DFT results

According to RPBE, the H interstitial solute at the 70° (10 -6 -4 1)/(8 -6 -2 -9) asymmetric GB in hcp-Ru (MLFF-screened site, rank 36 out of 112 counting from the most stable, areal solute concentration 0.99 atoms/nm²) (remark: not checked against measurements) has an energy change on moving the solute from its most stable site in bulk Ru to this site (negative if bound) of -0.01 eV.